Simulation summary

HSE06 gives a Si dangling bond (backed by three Si, a centre of the Pb family) near the interface of Si(001)/SiO2 system (located in Si, interface 1 at a distance of 1.0 Å) (remark: one site in one model; shallow levels aren't counted) a stable charge state at the Si VBM of 0.00 e and a stable defect charge at the n-type limit of the Si gap (EF = E_CBM) of -1 e.